DFT results

## aqueous reaction H2O + H4O4Si2 (SMILES O[Si]1(O)O[SiH2]O1) → Si(OH)3(OSiH2OH), non-ionized species at 1 mol·L⁻¹ in pure water, solvent not modeled explicitly
PBE0-D3(BJ)/SMD//B3LYP-D4 results
remark: checked against only a few measurements
ΔG at 25 °C: -82.4 kJ mol⁻¹

## the aqueous reaction H2O2 + GeH2(GeH3)2 → H2O + GeH2(GeH3)(OGeH3), undissociated molecules at 1 mol/L in pure water, no explicit solvent
DLPNO-CCSD(T)/CBS//B3LYP-D4 plus ωB97M-V/SMD solvation results
remark: checked against only a few measurements
ΔG at 25 °C: -347.4 kJ mol⁻¹